Si0.5Ge0.5(100), with OH on each dimer's Si and H on its Ge, on alternate sides of the row, after replacing 3.3 OH per nm² by F, reaction OH(surface) + HF(g) → F(surface) + H2O(g), 1.23 nm² slab cell / rev-vdW-DF2//r²SCAN+rVV10 (remark: r2SCAN+rVV10 missed its lab check on metals; one random arrangement of the alloy) / mean reaction energy between zero coverage and this coverage: -0.38 eV / average reaction energy from 2.4 per nm² to this coverage: -0.36 eV